crystal, space group, system, method, remark, ²⁹Si Fermi contact term [MHz], ²⁹Si dipolar hyperfine coupling T (A∥ = a_iso + 2T) [MHz]
4H-silicon carbide, P6₃mc, "C_{Si}-O_{C} pair, 4H polytype, charge +1, spin 1/2, on the hexagonal site of C and the quasi-cubic site of Si, about Cs symmetry, nucleus: Si with 4 C at 1.88 to 1.93 Å, 3.04 Å from the atom with the most spin, mean of 2 alike", hybrid DFT (HSE06), the isotropic part lacks core polarization, -23.9, -2.04